Calculated properties

B$_{2}$CdO$_{4}$ [Cccm] by B3LYP => bulk modulus 123 GPa